| Compound | Symmetry | Case | measured | Method | Remark | Result |
|---|---|---|---|---|---|---|
| TiSi | - | (100) film, about 10 Å thick, with Al for the outermost Si | - | DFT (LDA) | - | WF 3.58 eV |
| HfSn2Se6 | C2/m, no. 12 | two-dimensional crystal, layer count 2 | - | HSE06@PBE | - | conduction band minimum below the vacuum level 5.38 eV |
| wurtzite InN | P63mc | Ga substituting for In, 1 in 18 | - | DFT-PBEsol | - | cell parameter a 3.520 Å; lattice parameter c 5.693 Å; average distance from the dopant site to its 4 nearest neighbors 1.986 Å; volumetric strain based on volume per atom -1.647 % |
| zinc-blende GaP | F-43m | Sn substituting for P, 1 in 16 | undoped GaP (zincblende, F-43m): band gap 2.25 eV (300 K) | DFT-PBE | - | theoretical largest energy gap near the Fermi level 0.926 eV; theoretical E_LUMO − E_HOMO 0.000 eV |
| wurtzite LiBr | P63mc | (10-10) surface, 7.2 Å film | - | DFT-PBEsol | - | surface energy 0.18 J m-2 |
| L10 NiAu | - | - | - | DFT-PBE | - | cell parameter a 2.931 Å; lattice parameter c 3.343 Å; density ρ 14.78 g/cm³; average distance from each atom to its closest neighbor 2.663 Å; minimum distance between any two atoms 2.663 Å |
| VWGe2Si2 | P4/mmm | - | - | DFT (r2SCAN) | - | electronic density of states near the Fermi level (within about 0.2 eV) 0.326 states/eV per atom |
| IrRh | Pmmm, no. 47 | (110) surface, slab thickness = 8.9 Å | - | DFT-PBE | - | average distance from each atom to its closest neighbor 2.690 Å; film thickness (nucleus to nucleus) 6.596 Å; minimum distance between any two atoms 2.685 Å |
| Ga3Al2As2Sb3 | R3m, no. 160 | (11-20) surface, slab thickness = 4.3 Å | - | DFT (LDA) | doubtful: it includes the strain energy of another functional's geometry | surface energy 0.58 J m-2 |
| CdMgZn2Se2Te2 | Cmm2, no. 35 | neutral Zn-site vacancy, supercell of 32 atoms | - | DFT-PBE | - | average nearest-neighbor outward relaxation at the defect site -0.103 Å; largest host-atom relaxation distance 0.250 Å |
| SnPtSe3S | - | two-dimensional crystal | - | hybrid DFT (HSE06) | doubtful | conduction band minimum below the vacuum level 4.45 eV |
| tetragonal CuI | - | two-dimensional crystal, number of layers: 1 | CuI (F-43m): electron affinity 3 eV | PBEsol+D3(BJ) | - | conduction band minimum below the vacuum level 2.66 eV |
| TaNbN | Cm, no. 8 | neutral N-site vacancy (site 2 of 2), supercell of 27 atoms | - | DFT-PBE | - | electronic density of states near the Fermi level (within about 0.4 eV) 0.474 states/eV per atom |
| Zr2CSn MAX phase | P6_3/mmc, no. 194 | (11-20) surface, slab thickness = 8.4 Å | - | DFT (r2SCAN) | - | electronic density of states near the Fermi level (within about 0.2 eV) 0.468 states/eV per atom |
| ZrTi2N2O | I4mm, no. 107 | - | - | DFT-PBE | - | electronic density of states near the Fermi level (within about 0.2 eV) 0.521 states/eV per atom |
| Sb2Se2Te | R3m, no. 160 | - | - | rev-vdW-DF2 | - | theoretical largest energy gap near the Fermi level 0.311 eV; theoretical E_LUMO − E_HOMO 0.311 eV |
| Mg3ZnF8 | Immm | - | - | PBE0@PBE | - | theoretical largest energy gap near the Fermi level 8.975 eV; theoretical E_LUMO − E_HOMO 8.975 eV |
| HfZrSi2O8 | I-4m2, no. 119 | neutral Zr-on-Hf antisite, supercell of 48 atoms | - | DFT-PBEsol | - | average nearest-neighbor outward relaxation at the defect site 0.008 Å; largest host-atom relaxation distance 0.010 Å |
| Ta2TiC3 | P-3m1, no. 164 | N replacing C (next to 3 Ta and 3 Ti), on 1 of 12 sublattice sites | - | DFT-PBE | - | electronic density of states near the Fermi level (within about 0.4 eV) 0.337 states/eV per atom |
| HfTiO4 | I41md | - | HfTiO4 (orthorhombic, Pbcn): refractive index 2.2 (film, at 550 nm, annealed, XPS Hf:Ti 0.38:0.62) | DFT-PBEsol | - | average ε_∞ 6.176; static refractive index n(0) averaged over directions 2.485; linear birefringence (e-ray index minus o-ray index) 0.170 |
| 1T-HfS2 | - | - | band gap 1.9 eV | HSE06@PBE | - | theoretical E_gap 1.75 eV |
| YScIn2N4 | R-3m, no. 166 | - | - | DFT-PBEsol | - | bulk modulus B_0 184 GPa |
| Pt3S2Se4 | - | two-dimensional crystal | - | DFT-PBEsol | - | cell parameter a 3.640 Å; b 18.93 Å; average distance from each atom to its closest neighbor 2.442 Å; thickness d from the bottommost to the topmost atom 2.631 Å; average bond length from S to its 3 closest atoms 2.392 Å |
| NaPb | P4/mmm, no. 123 | (110) surface, slab thickness = 11.9 Å | - | DFT (r2SCAN) | - | electronic density of states near the Fermi level (within about 0.2 eV) 0.384 states/eV per atom |
| SnGePI | - | two-dimensional crystal | - | HSEsol | - | conduction band minimum below the vacuum level 4.02 eV |
| PtPdTe4 | P2_1/c, no. 14 | neutral Pd-on-Pt antisite, supercell of 24 atoms | - | DFT-PBEsol | - | average nearest-neighbor outward relaxation at the defect site 0.008 Å; largest host-atom relaxation distance 0.022 Å |
| BiSb3STe2Se3 | Cm, no. 8 | - | - | PBE+D3 | doubtful: it includes the strain energy of another functional's geometry | BiSb3STe5–BiSb3SSe5 mixing energy (Cm endmembers as reference) 13.14 meV/atom |
| Hf3Si3N8 | R3 | neutral H interstitial, 28-atom cell | - | DFT-PBEsol | doubtful | total spin magnetic moment of the cell 0.209 Bohr magnetons; largest local spin magnetic moment μ_spin 0.030 Bohr magnetons |
| nickeline (NiAs) | - | (11-20) surface, slab thickness = 9.1 Å | - | SevenNet-0 (machine-learned potential) | - | surface energy 0.84 J m-2 |
| Sb2S3 | - | Cd replacing Sb (5-fold site) in a sheet, x_Cd = 12.5% | - | HSE06+D3(BJ) | doubtful | WF 5.74 eV |
| Mg2Zr3O8 | P6_3mc, no. 186 | neutral Mg-on-Zr antisite, 26-atom supercell, referenced to the pure elements | - | MACE-MPA-0 (machine-learned potential) | - | E_form 6.23 eV |
| CuPt-ordered Ga0.5Al0.5As | - | (11-20) surface, slab thickness = 4.0 Å | - | DFT (LDA) | - | VBM depth below vacuum 5.55 eV |